## Ag5PS4Cl2 (No. 38), +2% uniaxial strain along [001]
PBEsol results
mean electron mass: 0.22 m_e

## VNi2Pb (Fm-3m)
PET-OMat-S (machine-learned potential) results
elastic constant C11: 127.2 GPa
elastic constant C12: 136.9 GPa
elastic constant C44: 25.81 GPa

## GdYNi10 (No. 47)
PBE+U results
lattice constant a: 3.955 Å
lattice constant b: 4.881 Å
lattice constant c: 8.463 Å

## Pd2GeSi (P21)
PBE results
energy of formation: -0.37 eV/atom